First-principles data

We ran RPBE on hexagonal Si₃Ta₃Ti₂ [P6₃/mcm, no. 193] (compare: mixture) and found that its RPBE band gap is 0.00 eV.